First-principles data

compound & system & functional & remark & result \\
\hline
O solute diffusion along the fcc-Cu Σ7 (321)/[$\bar{1}$11] symmetric tilt GB & - & DFT (PBEsol) & the same calculation in r2SCAN missed its lab check & E$_{a}$ along [$\bar{1}$11], with any defect formation energy included 0.63 eV; E$_{a}$ along [1$\bar{4}$5], with any defect formation energy included 0.63 eV; activation energy in the easiest direction minus the bulk value 0.06 eV; lowest grain-boundary diffusion activation energy relative to bulk, including the segregation energy -0.90 eV \\
Si grain-boundary diffusion in the Σ = 11 (113)[1$\bar{1}$0] symmetric tilt GB of FCC Rh & - & RPBE & the same calculation in r2SCAN missed its lab check & E$_{a}$ along [1$\bar{1}$0], with any defect formation energy included 2.40 eV; E$_{a}$ along [33$\bar{2}$], with any defect formation energy included 2.51 eV; activation energy in the easiest direction minus the bulk value -0.21 eV; lowest grain-boundary diffusion activation energy relative to bulk, including the segregation energy -0.50 eV \\
Ge diffusion along the symmetric tilt grain boundary of hcp Ru with boundary plane (11$\bar{2}$2) and tilt axis [1$\bar{1}$00] & - & DFT (PBEsol) & the same calculation in r2SCAN missed its lab check & E$_{a}$ along [1$\bar{1}$00], with any defect formation energy included 4.11 eV; E$_{a}$ along [11$\bar{2}$$\bar{3}$], with any defect formation energy included 3.75 eV; activation energy in the easiest direction minus the bulk value -0.99 eV; lowest grain-boundary diffusion activation energy relative to bulk, including the segregation energy -1.37 eV \\
Al diffusion along the symmetrical [1$\bar{1}$0] tilt boundary (Σ = 3, (112) boundary plane) in body-centred cubic Mo & - & DFT (PBEsol) & the same calculation in r2SCAN missed its lab check & E$_{a}$ along [1$\bar{1}$0], with any defect formation energy included 3.99 eV; E$_{a}$ along [11$\bar{1}$], with any defect formation energy included 3.75 eV; activation energy in the easiest direction minus the bulk value -0.52 eV; lowest grain-boundary diffusion activation energy relative to bulk, including the segregation energy -0.51 eV \\
S diffusion in bulk Ir & - & RPBE+D4 & the same calculation in r2SCAN missed its lab check & overall diffusion activation energy (migration plus any defect formation) 3.59 eV \\
H diffusion along the coincidence interface of Cu(111) with C-terminated 3C-SiC(-1-1-1) & matched at 13:9 surface cells, rotated by 13.9°, SiC strained by -1.4% and -1.4% & DFT (r2SCAN) & this method missed its lab check; an idealized interface & E$_{a}$ along [$\bar{1}$01], with any defect formation energy included 0.79 eV; E$_{a}$ along [1$\bar{2}$1], with any defect formation energy included 0.79 eV; activation energy in the easiest direction minus the bulk value 0.43 eV; lowest grain-boundary diffusion activation energy relative to bulk, including the segregation energy -0.06 eV \\
Si diffusion along the Rh(111)/N-terminated TiN(111) coincidence interface & matched at 16:13 surface cells, rotated by 13.9°, TiN strained by -0.4% and -0.4% & RPBE & the same calculation in r2SCAN missed its lab check; an idealized interface & E$_{a}$ along [$\bar{1}$01], with any defect formation energy included 1.43 eV; E$_{a}$ along [1$\bar{2}$1], with any defect formation energy included 1.43 eV; activation energy in the easiest direction minus the bulk value -1.19 eV; lowest grain-boundary diffusion activation energy relative to bulk, including the segregation energy -1.40 eV \\
Co diffusion along the coincidence interface of Cu(111) with two sheets of 2H-MoS2 & matched at 19:12 surface cells, rotated by 6.6°, MoS2 strained by -0.2% and -0.2% & RPBE+D4 & the same calculation in r2SCAN missed its lab check; an idealized interface & E$_{a}$ along [$\bar{1}$01], with any defect formation energy included 1.66 eV; E$_{a}$ along [1$\bar{2}$1], with any defect formation energy included 1.66 eV; activation energy in the easiest direction minus the bulk value -1.07 eV; lowest grain-boundary diffusion activation energy relative to bulk, including the segregation energy -1.30 eV \\